| Formula | Case | Functional | Remark | Result |
|---|---|---|---|---|
| unsupported (101) nanosheet comprising 5 cationic layers of t-HfO$_2$ (P42/nmc) | indexed on a 3.6 × 3.6 × 5.2 Å cell, with 2 H2O taken up on each face per 45 Å² cell | LDA on r2SCAN+rVV10 geometries | not checked against measurements; it may have no barrier to the lower form; sensitive to the arrangement of H; only metastable | absolute electrostatic potential energy difference between the vacuum regions on either side of the slab 0.01 eV |
| alpha-quartz SiO$_2$ | complex formed by a H interstitial and Mg at the Si position, net spin 1 μB at charge +2 and 0 μB at charge +1 | DD-r2SCAN | it has rearranged away from the named sites; the same atoms are lower as another defect; such values missed their lab check | emission bandwidth at 0 K for electron capture by a center of charge +2 0.73 eV |
| bare (110)-oriented tungsten surface | C atom (in CO; bonded to O, and to 3 W of the surface) of reacted Mo(CO)6 (split into C5MoO5 (on W) and CO (on W)), coverage 0.88 per nm² | r2SCAN ΔSCF on r2SCAN+rVV10 geometries | its lab check passed, but had no case like this; other products may be lower | C 1s core-level binding energy relative to E$_F$ (calibrated against one experimental peak) 285.26 eV |
| initially bare CoSi2(111), ending in a Si-Co-Si trilayer, after adsorbing 3.6 F per nm² | removal of one surface atom as SiF4(g), 1.10 nm² cell | RPBE//r2SCAN+rVV10 | not checked against measurements; an upper bound | lowest removal energy found among the sites, with any ligands supplied by the surface -0.20 eV |
| GaN(10-10) (clean surface) | etch step COF2(g) → COF (on 1 Ga and 1 N) + F (on 1 Ga) (COF2 breaking its C-F bond), 0.99 nm² cell | r2SCAN+rVV10 | the path starts from an adduct; the saddle covers only a later part of the step | barrier ZPE correction (referenced to the adsorbed initial state) -0.02 eV |
| monoclinic P21/c ZrO$_2$ with 6.25% cation-site Sc doping and 1.56% of O sites vacant for charge compensation | clamped to the polar phase's (111) plane at +3% biaxial strain, in its own lowest orientation, one quasi-random Zr30Sc2O63 cell | r2SCAN+rVV10 | not checked against measurements | ε$_r$^S (static, mean) 21.0; clamped out-of-plane static dielectric constant, long axis tilted ~55° and 2-fold axis ~55° from the film normal, the normal lying within the obtuse angle 21.3; direction-averaged optical permittivity 4.95; lowest principal clamped static permittivity ε^S 17.7; middle eigenvalue of the static dielectric tensor at fixed strain 21.9; maximum principal value of the clamped static dielectric tensor (constant strain) 23.5 |
| Ru(0001), with a quarter layer of O in hcp hollows (2×2) | Cl atom (bonded to Mo, and to Ru of the surface; one of 2 alike) of intact adsorbed MoCl5, coverage 0.99 per nm² | r2SCAN on r2SCAN+rVV10 geometries | at best metastable, as a reacted form is lower | Bader charge on Cl in the ground state -0.50 e; net Bader charge of the core-ionized chlorine atom, core-hole charge included 0.01 e; core-hole-induced increase in the adsorbate's Bader electron count (overestimates CT) 0.65 |
| amorphous InGaZnO$_4$ with a low mass density of 4.75 g cm⁻³ | O atom (bonded to 2 Ga and 1 Zn at 1.83 to 2.07 Å), defect-free, quenched sample 5 | r2SCAN with semicore states | such values missed their lab check; a learned potential made the glass; the sign means little, as η is near 1 | oxygen-17 quadrupolar coupling C_Q -5.23 MHz |